| formula | system | functional | remark | result |
|---|---|---|---|---|
| the reaction NH2N* → NHN* + H* on Mo(321) | - | harmonic transition-state theory on optB88-vdW//rev-vdW-DF2 | the same calculation in rev-vdW-DF2 missed its lab check on barriers | log10 of the forward rate constant in s⁻¹ (200 °C) 3.6; log10 of the forward rate constant in s⁻¹ (300 °C) 5.3; log10 of the forward rate constant in s⁻¹ (400 °C) 6.5; log10 of the backward rate constant in s⁻¹ (300 °C, per site at unit coverages) -1.6 |
| reaction Ru(EtCp)(dmpd)* + O* → Ru(cyclo[C(CHCH3)CHCHCHCH])(dmpd)* + OH* on Ru(0001) precovered with 5.0 O per nm² | 1.59 nm² cell, dmpd: 2,4-dimethylpentadienyl | harmonic transition-state theory on rev-vdW-DF2 | this method missed its lab check on clean surfaces' barriers; no saddle, and the path may rise further; may be too fast, as any rise to the separated fragments isn't counted | log10 of the forward rate constant in s⁻¹ (200 °C, per site at unit coverages) -0.5; log10 of the forward rate constant in s⁻¹ (300 °C, per site at unit coverages) 1.8; log10 of the forward rate constant in s⁻¹ (400 °C, per site at unit coverages) 3.4 |
| the reaction SiClN(C(CH3)(NCH3))(CH3)* → SiN(C(CH3)(NCH3))(CH3)* + Cl* on Si-terminated NiSi2(111) | - | harmonic transition-state theory on rev-vdW-DF2 | this method missed its lab check on barriers | log10 of the forward rate constant in s⁻¹ (200 °C) 6.2; log10 of the forward rate constant in s⁻¹ (300 °C) 7.2; log10 of the forward rate constant in s⁻¹ (400 °C) 7.9; log10 of the backward rate constant in s⁻¹ (300 °C, per site at unit coverages) 6.6 |
| Cu(111) surface reaction iPr-MeAMD(ad) + NH<sub>3</sub>(ad) → H(iPr-MeAMD)(ad) + NH<sub>2</sub>(ad) | HiPr-amd: N,N'-diisopropylacetamidine, iPr-amd: N,N'-diisopropylacetamidinate | harmonic transition-state theory on r²SCAN+rVV10//rev-vdW-DF2 | the same calculation in rev-vdW-DF2 missed its lab check on barriers | log10 of the forward rate constant in s⁻¹ (200 °C, per site at unit coverages) 3.3; log10 of the forward rate constant in s⁻¹ (300 °C, per site at unit coverages) 4.7; log10 of the forward rate constant in s⁻¹ (400 °C, per site at unit coverages) 5.7; log10 of the backward rate constant in s⁻¹ (300 °C, per site at unit coverages) 8.9 |
| splitting of adsorbed SiI<sub>2</sub>CH<sub>3</sub> into adsorbed SiICH<sub>3</sub> and one iodine adatom on the silicon-terminated (10-11) plane of hexagonal MoSi<sub>2</sub> | - | harmonic transition-state theory on rev-vdW-DF2 | this method missed its lab check on barriers; the surface itself rearranges | log10 of the forward rate constant in s⁻¹ (200 °C) 11.3; log10 of the forward rate constant in s⁻¹ (300 °C) 11.6; log10 of the forward rate constant in s⁻¹ (400 °C) 11.8; log10 of the backward rate constant in s⁻¹ (300 °C, per site at unit coverages) 4.1 |
| decomposition of surface-bound CH to surface-bound carbon and hydrogen atoms on aluminum/nickel-terminated NiAl(110) | - | harmonic transition-state theory on optB88-vdW//rev-vdW-DF2 | the same calculation in rev-vdW-DF2 missed its lab check on barriers | log10 of the forward rate constant in s⁻¹ (200 °C) 1.7; log10 of the forward rate constant in s⁻¹ (300 °C) 3.8; log10 of the forward rate constant in s⁻¹ (400 °C) 5.2; log10 of the backward rate constant in s⁻¹ (300 °C, per site at unit coverages) 5.7 |
| the reaction CH2C(CH)O* → CH2C(C)O* + H* on Rh(111) | - | harmonic transition-state theory on r²SCAN+rVV10//rev-vdW-DF2 | the same calculation in rev-vdW-DF2 missed its lab check on barriers; the slab's lower magnetic state isn't used | log10 of the forward rate constant in s⁻¹ (200 °C) 9.2; log10 of the forward rate constant in s⁻¹ (300 °C) 10.0; log10 of the forward rate constant in s⁻¹ (400 °C) 10.6; log10 of the backward rate constant in s⁻¹ (300 °C, per site at unit coverages) 7.8 |
| the reaction Ti(N(CH3)2)(NH2)* → Ti(HN(CH3)2)(NH)* on N/Ti-terminated TiN(100) | - | harmonic transition-state theory on r²SCAN+rVV10//rev-vdW-DF2 | the same calculation in rev-vdW-DF2 missed its lab check on barriers | log10 of the forward rate constant in s⁻¹ (200 °C) -9.8; log10 of the forward rate constant in s⁻¹ (300 °C) -5.6; log10 of the forward rate constant in s⁻¹ (400 °C) -2.6; log10 of the backward rate constant in s⁻¹ (300 °C) 5.4 |